Computed values

| Crystal | Case | Theory | Remark | Result |
|---|---|---|---|---|
| the aqueous cleavage of the Si-O bond of Si(OH)3-OAs(OH)2 (a cluster model of arsenic-doped oxide) by H3PO4 | 3 further explicit waters, etchant at 1 mol/L, associative path | r2SCAN-D4/SMD//B3LYP-D4 | this method missed its lab check; in ωB97M-V/SMD it lies below a neighboring minimum, so is no barrier from that side | Gibbs free energy of the second transition state (H transfer) relative to the separated reactants at 25 °C 44.8 kJ/mol |
| aqueous cleavage of the Si-N bond of Si(NH2)3-NH2 (a cluster model of silicon nitride) by HO2⁻ (keeping its O-O bond) | associative pathway, 3 additional explicit waters, etchant concentration 1 mol/L | PBE0-D3(BJ)/SMD//B3LYP-D4 | this method missed its lab check; in ωB97M-V/SMD it lies below a neighboring minimum, so is no barrier from that side | Gibbs free energy of the second transition state (H transfer) relative to the separated reactants at 25 °C 29.9 kJ/mol |
| the aqueous cleavage of the Si-Si bond of SiF-Si under the dimer of a nine-atom cage cut from Si(100) and capped with H (a cluster model of silicon) by HF2⁻ | 3 further explicit waters, etchant at 1 mol/L, associative path | ωB97M-V/SMD//B3LYP-D4 | this method missed its lab check; no saddle was found, so a constrained structure stands in for it; in ωB97M-V/SMD it lies below a neighboring minimum, so is no barrier from that side | ΔG‡ of TS2 (Si–Si scission, 25 °C) measured from the separated reactants 54.9 kJ/mol |
| Ga-As bond breaking by OH⁻(aq) in GaAs modeled as a GaCl2(H2O)-AsH2 cluster | extra explicit H2O: 3, etchant: 1 mol/L, reaction type: hydrolysis | LC-ωPBE-D3(BJ)/SMD//B3LYP-D4 | this method missed its lab check; in ωB97M-V/SMD it lies below a neighboring minimum, so is no barrier from that side; includes the metal's uptake of water; the metal may hold too few waters | Gibbs free energy of the second transition state (H transfer) relative to the separated reactants at 25 °C 19.0 kJ/mol |